Computed values

formula  space group  case  functional  result
cubic antiperovskite potassium auride oxide  -  -  r2SCAN+rVV10  n-type DOS effective mass 0.85 m₀; effective DOS Nc (T = 300 K) 2e+19 cm⁻³; energy of the next conduction band above the lowest one 2.26 eV; effective mass of holes 2.2 m₀; mh* (DOS) 9.1 m₀; effective density of states in the valence band at 300 K 6.8e+20 cm⁻³
MnNa4O6Zn  C2  -  r2SCAN+U  formation enthalpy -1.6 eV per atom
CCo2Ge2Y2  C2/m  -  DFT (r2SCAN)  atomic volume 16 A^3/atom
Hg7K2  P-3m1  -  DFT (r2SCAN)  shear modulus G 5.2 GPa; elastic modulus 14.3 GPa; Poisson's ratio ν 0.38; density 9.29 g/cm³; hydrostatic bulk modulus 18.9 GPa; elastic anisotropy index Aᵁ 2.0
BGa2La2Ru2  C2/m  -  DFT (r2SCAN)  ρ × λ (worst axis) 26.2 ×10⁻¹⁶ Ω m²
La2Se5Zr  Pnma  -  r2SCAN+rVV10  shear modulus G 35.2 GPa; elastic modulus 90.8 GPa; Poisson's ratio ν 0.29; density 6.39 g/cm³; hydrostatic bulk modulus 68.0 GPa; elastic anisotropy index Aᵁ 0.66
NbVPd6  P4/mmm  -  DFT (r2SCAN)  N_4d(EF) of Nb in states/(eV·Nb atom) 0.82; N_3d(EF) of V in states/(eV·V atom) 0.90; N_4d(EF) of Pd in states/(eV·Pd atom) 0.12
CaHgO8S2  P-3m1  -  r2SCAN shifted to the HSE06 gap  n(0) 1.69; ε∞ 2.84; 589 nm refractive index 1.71; birefringence Δn at long wavelengths 0.094; Δn(589 nm) 0.105; Vd 41
BaNiPuS3  Cmcm  -  DFT (r2SCAN)  Ba 5p orbital occupancy per atom 6.0; DOS-weighted average of E − EF over occupied Ba 5p states -13.60 eV; Ni 3d orbital occupancy per atom 8.8; DOS-weighted average of E − EF over occupied Ni 3d states -1.70 eV; Pu 6d orbital occupancy per atom 2.5; Pu 5f orbital occupancy per atom 5.3
AuSb2Zn  Cm  121Sb nuclear gamma resonance (NGR) spectrum  DFT (r2SCAN)  ⟨δ⟩ relative to InSb -1.82 mm/s
Ca2PtRhSn4  Amm2  -  DFT (r2SCAN)  N_3d(EF) of Ca in states/(eV·Ca atom) 0.24; N_4d(EF) of Rh in states/(eV·Rh atom) 0.43; N_5d(EF) of Pt in states/(eV·Pt atom) 0.20; N_5s(EF) of Sn in states/(eV·Sn atom) 0.083; N_5p(EF) of Sn in states/(eV·Sn atom) 0.30
Ag6CaLa5  Cmmm  -  DFT (r2SCAN)  atomic volume 27 A^3/atom
CaO7P2Pt  Imma  -  DFT (r2SCAN)  binding energy per atom relative to free atoms (SOC included) 5.39 eV per atom
KFe(SO5)(SO4)  P21/m  -  r2SCAN+U  average Bader volume of K 20.3 Å3; average Bader volume of Fe 7.8 Å3; average Bader volume of S 3.6 Å3; average Bader volume of O 15.6 Å3
Ba3As2 (tribarium diarsenide)  I-42d  -  r2SCAN+rVV10 shifted to the HSE06 gap  computed E_onset − Eg 0.21 eV; photon energy hν at the 10 per micron onset of direct absorption 2.05 eV; direct absorption coefficient at 589 nm 11 per μm; theoretical maximum power conversion efficiency of a 0.5 μm thick solar cell from direct absorption 15.8 %
PdPtSn2Zn3  P63/mmc  -  DFT (r2SCAN)  Sn 5s orbital occupancy per atom 1.6; DOS-weighted average of E − EF over occupied Sn 5s states -7.51 eV; Sn 5p orbital occupancy per atom 2.9; DOS-weighted average of E − EF over occupied Sn 5p states -3.36 eV